Simulation summary

| crystal | case | method | remark | result |
|---|---|---|---|---|
| Σ11 (113)[1-10] symmetric tilt grain boundary in L12 Al3Sc | - | RPBE | not checked against measurements | interfacial energy of the grain boundary 0.435 J/m2 |
| the Σ3 (112)[1-10] symmetric tilt grain boundary in fcc Al | - | DFT (PBEsol) | the same calculation in r2SCAN missed its lab check | interfacial energy of the grain boundary 0.426 J/m2 |
| Σ43 (335)[1-10] symmetric tilt grain boundary in rock-salt MgO | - | DFT (r2SCAN) | not checked against measurements | interfacial energy of the grain boundary 2.504 J/m2; excess volume per unit area 0.58 angstrom |
| (221)[1-10] symmetric tilt grain boundary in WSi2 with the C11b structure | - | DFT (r2SCAN) | not checked against measurements | interfacial energy of the grain boundary 1.884 J/m2; excess volume per unit area 0.21 angstrom |
| Σ27 (552)[1-10] symmetric tilt grain boundary in CsCl-type RuAl | - | DFT (PBEsol) | not checked against measurements | interfacial energy of the grain boundary 1.707 J/m2 |
| Sigma-3 (771)/(113)[1-10] asymmetric tilt grain boundary in face-centered cubic Ir | - | DFT (PBEsol) | the same calculation in r2SCAN missed its lab check | interfacial energy of the grain boundary 1.077 J/m2 |
| the (31-42) twin boundary in hcp Os | - | DFT (r2SCAN) | this method missed its lab check | specific grain boundary energy 2.588 J/m2; excess volume per unit area 0.34 angstrom |
| Σ99 (557)[1-10] symmetric tilt grain boundary in diamond-cubic Ge | - | DFT (PBEsol) | not checked against measurements; a lower structure may exist; may depend on the cell's size | interfacial energy of the grain boundary 0.352 J/m2 |
| the (311) twin boundary in β-Sn | - | DFT (r2SCAN) | this method missed its lab check; r2SCAN puts another bulk phase lower; may depend on the cell's size; the boundary is a wide layer | interfacial energy of the grain boundary 0.290 J/m2; excess volume per unit area 0.34 angstrom |
| Σ37 (610)[001] symmetric tilt grain boundary in fcc Au | - | DFT (r2SCAN) | this method missed its lab check; a lower structure may exist | interfacial energy of the grain boundary 0.378 J/m2; excess volume per unit area 0.35 angstrom |
| asymmetric 43.2° grain boundary (5 -8 4)/(-10 -2 1) (Σ35) in L12 Al3Lu | - | DFT (r2SCAN) | not checked against measurements | specific grain boundary energy 1.02 J/m2 |
| the (21-34) twin boundary in hcp Zr | - | DFT (PBEsol) | the same calculation in r2SCAN missed its lab check; may depend on the cell's size; the boundary is a wide layer | interfacial energy of the grain boundary 0.594 J/m2 |
| Σ19 (331)[1-10] symmetric tilt grain boundary in diamond-cubic C | - | hybrid DFT (HSE06) | not checked against measurements | interfacial energy of the grain boundary 1.863 J/m2 |
| the Σ7 (321)[-111] symmetric tilt grain boundary in bcc Mo | - | RPBE | the same calculation in r2SCAN missed its lab check | interfacial energy of the grain boundary 1.777 J/m2 |
| asymmetric 50.1° grain boundary (2 -3 0)/(-2 8 -7) (Σ39) in CsCl-type RhAl | - | DFT (r2SCAN) | not checked against measurements | specific grain boundary energy 1.74 J/m2 |
| Σ9 (114)[1-10] symmetric tilt grain boundary in fluorite CoSi2 | - | RPBE | not checked against measurements; may include another fault beside the boundary; a lower structure may exist | interfacial energy of the grain boundary 1.036 J/m2 |
| the (011) twin boundary in C54 TiSi2 | with a the shortest axis and c the longest | RPBE | not checked against measurements | interfacial energy of the grain boundary 0.303 J/m2 |
| Σ3 [1-10] (22-1)/(001) ATGB in rocksalt TiC | - | DFT (PBEsol) | not checked against measurements | interfacial energy of the grain boundary 2.207 J/m2 |
| asymmetric 33.6° grain boundary (-2 -13 5)/(-3 -3 2) (Σ33) in bcc Nb | - | RPBE | not checked against measurements | specific grain boundary energy 1.16 J/m2 |
| Σ55 (9-52)[11-2] symmetric tilt grain boundary in fcc Cu | - | DFT (PBEsol) | the same calculation in r2SCAN missed its lab check; may depend on the cell's size | interfacial energy of the grain boundary 0.908 J/m2 |
| asymmetric 33.6° grain boundary (-2 -13 5)/(-3 -3 2) (Σ33) in CsCl-type ScAl | - | DFT (PBEsol) | not checked against measurements; a lower structure may exist; may depend on the cell's size | specific grain boundary energy 0.7 J/m2 |
| Sigma-3 (552)/(112)[1-10] asymmetric tilt grain boundary in face-centered cubic Rh | - | RPBE | the same calculation in r2SCAN missed its lab check | interfacial energy of the grain boundary 0.549 J/m2 |
| (10-11)[1-210] symmetric tilt grain boundary in AlB2-type TiB2 | - | DFT (PBEsol) | not checked against measurements | interfacial energy of the grain boundary 3.023 J/m2 |
| (111) twin boundary in m-ZrO2 | - | DFT (PBEsol) | not checked against measurements | interfacial energy of the grain boundary 0.941 J/m2 |
| Σ33 (225)[1-10] symmetric tilt grain boundary in diamond-cubic Si | - | DFT (PBEsol) | not checked against measurements | interfacial energy of the grain boundary 0.648 J/m2 |
| Σ5 (310)[001] symmetric tilt grain boundary in rock-salt TaC | - | RPBE | not checked against measurements | interfacial energy of the grain boundary 1.803 J/m2 |
| the Σ11 (332)[1-10] symmetric tilt grain boundary in CsCl-type IrAl | - | RPBE | not checked against measurements | interfacial energy of the grain boundary 1.108 J/m2 |
| the (221)[1-10] symmetric tilt grain boundary in C11b MoSi2 | - | DFT (r2SCAN) | not checked against measurements | specific grain boundary energy 1.814 J/m2; excess volume per unit area 0.19 angstrom |
| Σ = 25 [001] symmetrical tilt boundary with a (710) boundary plane in b.c.c. tungsten | - | DFT (r2SCAN) | this method missed its lab check | interfacial energy of the grain boundary 2.242 J/m2; excess volume per unit area 0.22 angstrom |
| asymmetric 43.2° grain boundary (5 -8 4)/(-10 -2 1) (Σ35) in fluorite AuAl2 | - | DFT (r2SCAN) | not checked against measurements | specific grain boundary energy 1.02 J/m2 |
| (30-34) twin boundary in MoP of WC structure type | - | RPBE | not checked against measurements | interfacial energy of the grain boundary 1.314 J/m2 |
| Σ13 (320)[001] symmetric tilt grain boundary in rutile TiO2 | - | hybrid DFT (HSE06) | not checked against measurements; may depend on the cell's size | interfacial energy of the grain boundary 0.996 J/m2 |